Simulation summary

## Sr2Ni3 (10-10) surface [P-3m1], t_film = 7.0 Å
r2SCAN+rVV10 results
electronic DOS in a window of about ±0.2 eV centered on the Fermi energy: 0.759 states/eV per atom
spin polarization near the Fermi level: -39.63 %
largest single-site spin moment (m_max): 0.671 μ_B

## LaNiBN (100) surface [P4/nmm], t_film = 7.4 Å
DFT-PBEsol results
remark: doubtful
electronic DOS in a window of about ±0.2 eV centered on the Fermi energy: 0.487 states/eV per atom

## Ti2Mo3 [R-3m]
rVV10 results
electronic DOS in a window of about ±0.2 eV centered on the Fermi energy: 0.993 states/eV per atom

## Co2Ga2Ge [P-3m1]
DFT-PBEsol results
electronic DOS in a window of about ±0.2 eV centered on the Fermi energy: 0.655 states/eV per atom
G_Hill: 79.88 GPa
Young's modulus E in the Hill approximation: 206.1 GPa
elastic constant C11: 269.1 GPa
elastic constant C12: 123.0 GPa
elastic constant C13: 95.36 GPa

## ZrTaC2 [P4/nmm], (101) surface, 9.1 Å film
r2SCAN+SOC results
electronic DOS in a window of about ±0.2 eV centered on the Fermi energy: 0.234 states/eV per atom

## SrIrZnSn (11-20) surface [R3m], t_film = 8.8 Å
r2SCAN+SOC results
electronic DOS in a window of about ±0.2 eV centered on the Fermi energy: 0.414 states/eV per atom

## HfTiMoPd [P4mm]
mBEEF results
electronic DOS in a window of about ±0.2 eV centered on the Fermi energy: 0.632 states/eV per atom
Fermi velocity averaged over the Fermi surface: 3.786 10⁵ m/s

## Ag3Sn (0001) surface [P63/mmc], t_film = 7.1 Å
DFT-r2SCAN results
remark: doubtful: the k-mesh, or the interpolation on it, may be too coarse
electronic DOS in a window of about ±0.2 eV centered on the Fermi energy: 0.353 states/eV per atom

## RhNi3Si2 (010) surface [Pmc21], t_film = 6.9 Å
DFT-r2SCAN results
electronic DOS in a window of about ±0.2 eV centered on the Fermi energy: 0.379 states/eV per atom

## Zr4SiC2P (11-20) surface [P-6m2], t_film = 5.0 Å
DFT-PBEsol results
electronic DOS in a window of about ±0.2 eV centered on the Fermi energy: 0.483 states/eV per atom

## BaIrNiZn (11-20) surface [R3m], t_film = 8.5 Å
DFT-r2SCAN results
electronic DOS in a window of about ±0.2 eV centered on the Fermi energy: 0.728 states/eV per atom

## Sc4Pd2Al (0001) surface [R-3m], t_film = 22.0 Å
rev-vdW-DF2 results
electronic DOS in a window of about ±0.2 eV centered on the Fermi energy: 0.774 states/eV per atom

## ZrPt2Se4Te2 [Cm], sheet, 2 layers
rVV10 results
electronic DOS in a window of about ±0.2 eV centered on the Fermi energy: 0.213 states/eV per atom

## ScHfN (11-20) surface [P3m1], t_film = 8.0 Å
rMS-RPBEl results
electronic DOS in a window of about ±0.2 eV centered on the Fermi energy: 0.793 states/eV per atom

## Ir2O2F3 (001) surface [C2/c], t_film = 10.8 Å
DFT-PBEsol results
electronic DOS in a window of about ±0.2 eV centered on the Fermi energy: 0.662 states/eV per atom

## YbZnSn (10-10) surface [P63mc], t_film = 11.9 Å
r2SCAN+SOC results
remark: doubtful
electronic DOS in a window of about ±0.2 eV centered on the Fermi energy: 4.181 states/eV per atom